With r²SCAN, we obtain for TaSi2 on Si(110), with segregated P an interfacial energy per unit area (γ_int) of 1.38 J m-2.
With r²SCAN, we obtain for the YCu₂/H-terminated diamond(111) interface an interfacial energy per unit area (γ_int) of 0.14 J m-2.
Calculations on the CaAg/c-BN(110) interface with r²SCAN yield an interfacial energy per unit area (γ_int) of 2.92 J m-2.
With r²SCAN, we obtain for the Ru/Ge(111) interface an interfacial energy per unit area (γ_int) of 0.88 J m-2.
With r²SCAN, we obtain for the TiSb/SiGe(110) interface an interfacial energy per unit area (γ_int) of 0.87 J m-2.
With r²SCAN, we obtain for Gd3Si5 on Si(111), with segregated Ca an interfacial energy per unit area (γ_int) of -0.25 J m-2.
Calculations on the PdZn/Ge(001) interface with r²SCAN yield an interfacial energy per unit area (γ_int) of 0.81 J m-2.
With r²SCAN, we obtain for W5Si3 on CdTe(001) an interfacial energy per unit area (γ_int) of 1.41 J m-2.
With r²SCAN, we obtain for the Ta₂C/3C-SiC(001) interface an interfacial energy per unit area (γ_int) of 2.51 J m-2.
Calculations on the Hf₂Si/Si(111) interface, with interfacial Au with r²SCAN yield an interfacial energy per unit area (γ_int) of 0.83 J m-2.
With r²SCAN, we obtain for the PdSi/Si(111) interface, with interfacial Ca an interfacial energy per unit area (γ_int) of 0.49 J m-2.
With r²SCAN, we obtain for the YIn/Si(110) interface an interfacial energy per unit area (γ_int) of 0.00 J m-2.